Computed values

Crystal; System; Theory; Remark; Zero-point energy correction to the forward activation energy, with hydrogen [eV]; Zero-point vibrational energy (ZPVE) correction to the forward barrier height, deuterium case [eV]; Zero-point energy correction to the reverse barrier for hydrogen [eV]; Zero-point energy correction to the reverse barrier for deuterium [eV]; Reaction ZPE change, products minus reactants, with ¹H [eV]; Change in reaction energy due to zero-point energy, deuterated [eV]
N(Ga)2(Al) dangling-bond defect near the interfaces of Si₃N₄ with the polar faces of Al₀.₂₅Ga₀.₇₅N; 0.9 Å into the Al0.25Ga0.75N from interface 2, the N face, (000-1), of Al0.25Ga0.75N against Si3N4, total charge +1, reaction: N-H + H on an anion → bare N + H2; r²SCAN; "one path at one site in one model; only H's modes are counted; not checked against measurements"; -0.298; -0.211; -0.037; -0.026; -0.261; -0.185